Al6Au2Pt (No. 71); DFT-r2SCAN; interband contribution to ε2 at 3 eV 4.3; interband contribution to ε2 at 5 eV 7.4
Y2TiNi4Ge3 (P-4m2); DFT-r2SCAN; 4s orbital population per Ge atom (occupied states) 1.4; occupied Ge 4s band centre relative to EF -9.31 eV; 4p orbital population per Ge atom (occupied states) 3.3; occupied Ge 4p band centre relative to EF -3.38 eV
Bi3Li2KSe6 (No. 12); r²SCAN+rVV10; absolute value of the nuclear quadrupole coupling constant of lithium 0.053 MHz; frequency of the uppermost Li NQR line 0.028 MHz
V3OF11 (P21); r²SCAN+U+rVV10; E_f -2.88 eV/atom
Cs3NaW2O8 (P-3m1); DFT-r2SCAN; B0 27 GPa
NiY6S5 (No. 12); DFT-r2SCAN; stiffness matrix element C46 14.6 GPa
NH4La(C2O4)(SO4)·H2O (No. 14); r²SCAN + SOC; valence-band spin splitting 0.00 meV; VB spin-splitting coefficient α 0.00 eV Å; conduction-electron spin splitting 0.00 meV; coefficient α of the linear-in-k spin splitting in the conduction band 0.00 eV Å
TlLi4SbO6 (No. 12); DFT-HSE06; calculated smallest valence-to-conduction band separation at the same k-point 3.15 eV; calculated Eg^SOC 2.80 eV; calculated lowest direct bandgap including spin-orbit interaction 3.14 eV